Calculations on an O_P center in tetragonal ordered BeSn0.5Si0.5P2 (I-4) with the study of a defect in HSE06 (with r²SCAN's lattice and size correction) yield a defect acceptor ionization energy E_A − E_V calculated with HSE06 of 1.09 eV, a HSE06 ionization energy of the deepest defect level, measured from the nearer band edge of 0.81 eV and an O donor level below the conduction band minimum (HSE06) of 0.83 eV.
With the study of a defect in HSE06 (with r²SCAN+rVV10's lattice and size correction), we obtain for a F_O center in monoclinic Se2O5 (P21/c) a defect acceptor ionization energy E_A − E_V calculated with HSE06 of 1.93 eV, a HSE06 ionization energy of the deepest defect level, measured from the nearer band edge of 1.93 eV and a HSE06 donor transition level of the dopant below the conduction-band minimum of 2.90 eV.
With the study of a defect in HSE06 (on r²SCAN's structures), we obtain for a F_O center in monoclinic YMgAlGeO6 (P21/c) a defect acceptor ionization energy E_A − E_V calculated with HSE06 of 4.60 eV, a HSE06 ionization energy of the deepest defect level, measured from the nearer band edge of 0.94 eV and a HSE06 donor transition level of the dopant below the conduction-band minimum of 0.94 eV.
With the study of a defect in HSE06 (with r²SCAN+rVV10's lattice and size correction), we obtain for a V_Se center in wurtz-stannite Cu2MgSiSe4 a defect acceptor ionization energy E_A − E_V calculated with HSE06 of 1.72 eV and a distance of the deepest anion-vacancy transition level from the closest band edge in HSE06 of 0.50 eV.
With the study of a defect in HSE06 (on r²SCAN's structures), we obtain for a Bi_Pb center in monoclinic Pb2(PO4)I (P21/c) a defect acceptor ionization energy E_A − E_V calculated with HSE06 of 2.77 eV, a HSE06 ionization energy of the deepest defect level, measured from the nearer band edge of 1.00 eV and a HSE06 donor transition level of the dopant below the conduction-band minimum of 1.00 eV.
With the study of a defect in HSE06 (with r²SCAN+rVV10's lattice and size correction), we obtain for an Al_Si center in tetragonal ordered ZnSn0.4Si0.6N2 (I-4) a defect acceptor ionization energy E_A − E_V calculated with HSE06 of 0.29 eV and a HSE06 ionization energy of the deepest defect level, measured from the nearer band edge of 0.29 eV.
Calculations on a H_i center in triclinic ordered NaIn0.4Ga0.6O2 (P-1) with the study of a defect in HSE06 (with r²SCAN+rVV10's lattice and size correction) yield a defect acceptor ionization energy E_A − E_V calculated with HSE06 of 4.14 eV, a HSE06 ionization energy of the deepest defect level, measured from the nearer band edge of 0.15 eV, a HSE06 donor ionisation energy of interstitial hydrogen (level below E_C) of 0.15 eV and a HSE06 defect formation energy of interstitial hydrogen in the +1 charge state (Fermi level at the VBM, H2 gas reservoir) of -1.42 eV.
Calculations on As on Zr's site in Sr6ZrO8 (Fm-3m) with the study of a defect in HSE06 (with r²SCAN's lattice and size correction) yield a defect acceptor ionization energy E_A − E_V calculated with HSE06 of 3.18 eV, a HSE06 ionization energy of the deepest defect level, measured from the nearer band edge of 2.09 eV and an As donor level below the conduction band minimum (HSE06) of 2.09 eV.
Calculations on a Mn_Ge center in argutite (GeO2) with the study of a defect in HSE06 (with r²SCAN's lattice and size correction) yield a defect acceptor ionization energy E_A − E_V calculated with HSE06 of 2.53 eV and a HSE06 ionization energy of the deepest defect level, measured from the nearer band edge of 1.22 eV.
Calculations on a N_O center in orthorhombic GaOBr (Pca21) with the study of a defect in HSE06 (on r²SCAN+rVV10's structures) yield a defect acceptor ionization energy E_A − E_V calculated with HSE06 of 1.02 eV and a HSE06 ionization energy of the deepest defect level, measured from the nearer band edge of 1.02 eV.